{"formula": "TiHfZrTaSe8", "sg": "P2/m, no. 10", "xc": "r2SCAN+D3(BJ)", "density of states within about 0.4 eV of the Fermi energy [states/eV per atom]": 0.348, "G_H [GPa]": 26.85, "E_VRH [GPa]": 64.90, "TiHf2TaSe8–TiZr2TaSe8 mixing energy (P2/m endmembers as reference) [meV/atom]": 0.213, "ν_VRH": 0.209}